DFT results

When Si: silicon with 2 O and 1 S added, and 1 Si removed, in charge state +2, structure efaa90 is calculated with PBEsol, the energy referenced to the starting point is -0.73 eV.